Calculated properties

GaAlN2 in P3m1, -2.4% biaxial strain in the (0001) plane | optB88-vdW | me*: 0.24 m₀
HfSiC2 in R3m, -2.4% biaxial strain in the (0001) plane | DFT-PBEsol (remark: doubtful) | me*: 0.61 m₀
3C-SiC in F-43m, +2.4% uniaxial strain along [110] | GFN1-xTB (tight binding) | me*: 0.44 m₀; vs lab value: unstrained SiC (zincblende, F-43m): electron mass = 0.31 m_e
cubic Li₈TeO₃ in Pm3̄m | DFT-PBEsol | me*: 0.54 m₀
BaSr3N2Br2 in Pm | DFT-PBEsol (remark: doubtful) | me*: 0.57 m₀
trigonal ordered Mg₀.₅Zn₀.₅Se in P3m1 | DFT (LDA) | me*: 0.13 m₀
rhombohedral B₂AsSb in R3m | rSCAN | me*: 0.30 m₀
rhombohedral YScAl₂N₄ in R3̄m | DFT-PBEsol | me*: 0.32 m₀